Calculations on the point defect Be_{Al} in Al7BN8 in Cm (ordered alloy, Wyckoff position 4b, coordinated by 4 N at an average distance of 1.90 Å) with HSE06 yield a shortest Be–N separation, defect charge +2 of 1.63 Å, a Be displacement from the ideal lattice site, charge state +2 of 0.23 Å, a shortest Be–N separation, defect charge +1 of 1.68 Å, a Be displacement from the ideal lattice site, charge state +1 of 0.12 Å, a shortest Be–N separation, defect charge -1 of 1.74 Å and a Be displacement from the ideal lattice site, charge state -1 of 0.08 Å.